Computed values

Formula & Symmetry & Method & Result \\
\hline
ordered Mg$_{0.5}$Zn$_{0.5}$Rh & P4/mmm & r2SCAN meta-GGA & mean Bader charge (Mg) 1.60 e; mean Bader charge (Rh) -0.97 e; mean Bader charge (Zn) 0.34 e \\
AuHf$_{3}$N & Cmcm & r2SCAN meta-GGA & mean Bader charge (Hf) 1.45 e; mean Bader charge (Au) -2.31 e; mean Bader charge (N) -2.04 e \\
Cr$_{6}$CN$_{3}$ & R3 & r2SCAN meta-GGA & mean Bader charge (Cr) 1.08 e; mean Bader charge (C) -1.63 e; mean Bader charge (N) -1.61 e \\
KAmSiS4 & P21 & r²SCAN+rVV10 & mean Bader charge (K) 0.85 e; mean Bader charge (Am) 1.81 e; mean Bader charge (Si) 2.71 e; mean Bader charge (S) -1.34 e \\
K2Cu2PaTe4 & C2/m & r²SCAN+rVV10 & mean Bader charge (K) 0.80 e; mean Bader charge (Cu) 0.20 e; mean Bader charge (Pa) 1.87 e; mean Bader charge (Te) -0.97 e \\
La$_{4}$AsP$_{2}$N & Cmcm & r²SCAN+rVV10 & mean Bader charge (La) 1.73 e; mean Bader charge (As) -1.78 e; mean Bader charge (P) -1.74 e; mean Bader charge (N) -1.67 e \\
Fe7Ti5O18 & P1 & r²SCAN+U & mean Bader charge (Fe) 1.62 e; mean Bader charge (Ti) 2.35 e; mean Bader charge (O) -1.28 e \\
NiCoLa$_{2}$ & P2$_{1}$/m & r2SCAN meta-GGA & mean Bader charge (La) 1.09 e; mean Bader charge (Co) -1.02 e; mean Bader charge (Ni) -1.15 e \\